Computed values

## tetragonal AuNb2Ta (P4/nmm, no. 129), (001) slab
r2SCAN results
remark: on (001), next to Au
H2O dissociation barrier starting from the gas-phase molecule at the r2SCAN level: 0.92 eV
H2O dissociation barrier relative to the adsorbed molecule at the r2SCAN level: 1.24 eV
TS energy for H2O bond scission calculated with the r2SCAN meta-GGA: 0.92 eV

## Zr5N6 (P-3m1), (0001) surface
r2SCAN results
remark: on (0001), with the saddle 0.02 eV below the gas
H2O dissociation barrier starting from the gas-phase molecule at the r2SCAN level: 0.00 eV

## tetragonal Au2RhSc2 (I4/mmm, no. 139), (001) slab
r2SCAN results
remark: on (001), O next to Sc, H to Au and Sc
H2O dissociation barrier starting from the gas-phase molecule at the r2SCAN level: 0.63 eV
H2O dissociation barrier relative to the adsorbed molecule at the r2SCAN level: 0.87 eV
TS energy for H2O bond scission calculated with the r2SCAN meta-GGA: 0.63 eV
E_ads(dissociated H2O, adjacent fragments, r2SCAN): -0.41 eV

## orthorhombic Ag5Hf12Os6Re3 (Cmmm, no. 65), (100) slab
r2SCAN results
remark: on (100), O next to Ag, H to Ag and Hf
H2O dissociation barrier starting from the gas-phase molecule at the r2SCAN level: 0.80 eV
H2O dissociation barrier relative to the adsorbed molecule at the r2SCAN level: 1.08 eV
TS energy for H2O bond scission calculated with the r2SCAN meta-GGA: 0.8 eV

## monoclinic Ge3Ni7 (C2/c, no. 15), (001) slab
r2SCAN results
remark: on (001), next to Ni
H2O dissociation barrier starting from the gas-phase molecule at the r2SCAN level: 0.72 eV
H2O dissociation barrier relative to the adsorbed molecule at the r2SCAN level: 1.23 eV
TS energy for H2O bond scission calculated with the r2SCAN meta-GGA: 0.72 eV

## monoclinic Au2Mo3Ta (P21/m, no. 11), (001) slab
r2SCAN results
remark: on (001), next to Au
H2O dissociation barrier starting from the gas-phase molecule at the r2SCAN level: 1.35 eV
H2O dissociation barrier relative to the adsorbed molecule at the r2SCAN level: 1.60 eV
TS energy for H2O bond scission calculated with the r2SCAN meta-GGA: 1.35 eV
E_ads(dissociated H2O, adjacent fragments, r2SCAN): 0.84 eV

## Ni3S2 (R32), (10-11) surface
r2SCAN results
remark: on (10−11), nearest to Ni
H2O dissociation barrier starting from the gas-phase molecule at the r2SCAN level: 0.93 eV
H2O dissociation barrier relative to the adsorbed molecule at the r2SCAN level: 1.53 eV
TS energy for H2O bond scission calculated with the r2SCAN meta-GGA: 0.93 eV
E_ads(dissociated H2O, adjacent fragments, r2SCAN): 0.92 eV

## tetragonal Au2Hf3Os2 (I4/mmm, no. 139), (001) slab
r2SCAN results
remark: on (001), O next to Hf, H to Au and Hf
H2O dissociation barrier starting from the gas-phase molecule at the r2SCAN level: 1.01 eV
H2O dissociation barrier relative to the adsorbed molecule at the r2SCAN level: 1.23 eV
TS energy for H2O bond scission calculated with the r2SCAN meta-GGA: 1.01 eV
E_ads(dissociated H2O, adjacent fragments, r2SCAN): -0.20 eV

## hexagonal Mg3N2Ti4 (P63/mmc, no. 194), (0001) slab
r2SCAN results
remark: on (0001), nearest to Mg
H2O dissociation barrier starting from the gas-phase molecule at the r2SCAN level: 0.12 eV
H2O dissociation barrier relative to the adsorbed molecule at the r2SCAN level: 0.52 eV
TS energy for H2O bond scission calculated with the r2SCAN meta-GGA: 0.12 eV

## orthorhombic AlCu2Pt4Zn (Cmmm, no. 65), (011) slab
r2SCAN results
remark: on (011), with the saddle 0.23 eV below the gas
H2O dissociation barrier starting from the gas-phase molecule at the r2SCAN level: 0.00 eV

## Ti2AgC (P-3m1), (0001) surface
r2SCAN results
remark: on (0001), next to Ag
H2O dissociation barrier starting from the gas-phase molecule at the r2SCAN level: 1.21 eV
H2O dissociation barrier relative to the adsorbed molecule at the r2SCAN level: 1.49 eV
TS energy for H2O bond scission calculated with the r2SCAN meta-GGA: 1.21 eV

## trigonal Au5C4Ta6 (P-3m1, no. 164), (0001) slab
r2SCAN results
remark: on (0001), nearest to Au
H2O dissociation barrier starting from the gas-phase molecule at the r2SCAN level: 1.31 eV
H2O dissociation barrier relative to the adsorbed molecule at the r2SCAN level: 1.62 eV
TS energy for H2O bond scission calculated with the r2SCAN meta-GGA: 1.31 eV

## Ni5PtN2 (Cmmm), (010) surface
r2SCAN results
remark: on (010), O next to Ni, H to N
H2O dissociation barrier starting from the gas-phase molecule at the r2SCAN level: 0.47 eV
H2O dissociation barrier relative to the adsorbed molecule at the r2SCAN level: 0.87 eV
TS energy for H2O bond scission calculated with the r2SCAN meta-GGA: 0.47 eV
E_ads(dissociated H2O, adjacent fragments, r2SCAN): -0.08 eV

## tetragonal Be2Ni3 (I4/mmm, no. 139), (001) slab
r2SCAN results
remark: on the first side of (001), with the saddle 0.09 eV below the gas
H2O dissociation barrier starting from the gas-phase molecule at the r2SCAN level: 0.00 eV

## Ni3Sn2 (Pnma), (001) surface
r2SCAN results
remark: on (001), nearest to Ni
H2O dissociation barrier starting from the gas-phase molecule at the r2SCAN level: 0.57 eV
H2O dissociation barrier relative to the adsorbed molecule at the r2SCAN level: 0.80 eV
TS energy for H2O bond scission calculated with the r2SCAN meta-GGA: 0.57 eV

## hexagonal Mg2N2Ti3 (P63/mmc, no. 194), (0001) slab
r2SCAN results
remark: on (0001), nearest to Mg
H2O dissociation barrier starting from the gas-phase molecule at the r2SCAN level: 0.24 eV
H2O dissociation barrier relative to the adsorbed molecule at the r2SCAN level: 0.61 eV
TS energy for H2O bond scission calculated with the r2SCAN meta-GGA: 0.24 eV